Calculated properties

Si(100)-(2×1):H,OH with one of each on every dimer and all OH along the same edge of the row, O atom (bonded to 2 Si of the surface) of reacted MeSO3H (split into CH4O2S (with no bond to the surface) and O (on Si)), coverage 0.85 per nm² / r2SCAN ΔSCF on r2SCAN+rVV10 geometries (remark: not checked against measurements; the surface is metastable, as it has a lower form; other products may be lower) / initial-state part of the O 1s shift (relative to O bonded to S in gaseous MeSO3H) -0.08 eV